Simulation summary

Formula & Functional & Remark & ΔH_diss at 298 K [kJ mol⁻¹] \\
\hline
gas-phase reaction [Ca(NMe2)2]2 → 2 Ca(NMe2)2 & CCSD(T)//PBE0-D3(BJ) & not checked against measurements & 294.9 \\